Calculated properties

r2SCAN+rVV10 gives the reaction C2H2(g) → C2H2* (addition to dangling bonds; one C atom bonds to each site) at the two atoms of one dimer (bare Ge and bare Ge) on Ge(001)-(2×1):H surface, apart from the reacting sites (2.56 nm² cell) a C–Ge bond distance in the final state (FS) for the shorter of the two new bonds of 1.98 Å and an interatomic distance of the longer of the two new C-Ge bonds after the reaction of 1.98 Å.